Computed values

oxygen-modified germanium (100) (starting surface: clean, p(2×2) asymmetric dimers, amount added: 0.8 atoms/nm²), recoil ejection of GeO from the surface, recoil of 5.461 eV along the outward normal given to the entire GeO group with the ligands it shares with neighbours, 2 Ge–Ge and 1 O–Ge surface bonds, Ge 0.07 Å beneath the top atom, cell area 1.28 nm², 0 K, one trajectory; r²SCAN molecular dynamics; force pulling the GeO back (at 15.89 fs) 3.78 eV/Å; force pulling the GeO back (at 36.34 fs) 3.71 eV/Å; force pulling the GeO back (at 63.34 fs) 0.17 eV/Å; force pulling the GeO back (at 90.34 fs) -0.73 eV/Å; force pulling the GeO back (at 117.34 fs) 1.47 eV/Å; force pulling the GeO back (at 156.34 fs) 0.33 eV/Å